DFT results

When the tetragonal ZrGaSe (100) surface (space group P4/nmm) (9.1 Å slab) is calculated with LDA (remark: doubtful: it includes the strain energy of another functional's geometry), the surface energy is 1.63 J/m2.
We ran MACE-MPA-0 (machine-learned potential) on the cubic HfTiFeIr (110) surface (space group F-43m) (4.4 Å slab) and found that its surface energy is 1.79 J/m2.
When cubic TaW<sub>7</sub> (space group Pm-3) is calculated with rev-vdW-DF2, the density of states within about 0.4 eV of the Fermi level is 0.555 states/eV per atom.
We ran AM05 on neutral copper in an interstitial position (Cu<sub>i</sub>) in orthorhombic InGa<sub>6</sub>P<sub>2</sub>As<sub>5</sub> (space group Imm2) (28-atom cell, μ<sub>i</sub> = μ<sub>i</sub>(pure element)) (remark: doubtful: it includes the strain energy of another functional's geometry) and found that its formation energy is 2.15 eV.